Calculated properties

amorphous InGaZnO4 (cooled at 270 K/ps), O atom (bonded to 1 In and 3 Zn; 2.80 Å from the defect) at an O vacancy holding two H (charge 0; as two H on metals; the missing O was bonded to 2 In and 2 Zn; nearest metals Zn at 1.8 Å, Zn at 2.0 Å, In at 2.2 Å, Ga at 3.4 Å and Ga at 3.5 Å); LAK on r²SCAN geometries (remark: such values missed their lab check; a learned potential made the glass; includes a lasting rearrangement of the glass; the sign means little, as η is near 1); ¹⁷O quadrupolar coupling constant C_Q 1.14 MHz